Computed values

At the r²SCAN level, Al₃Ni₂ (P4̄c2) shows a density of 4.96 g/cm3, an energy relative to the most stable decomposition products of 258 meV/atom, an atomization energy per atom of 4.40 eV per atom and an electronic DOS g(E_F) of 0.28 per eV per atom. Measurements on Al3Ni2 (hexagonal, P-3m1) find a density of 4.76 g/cm³.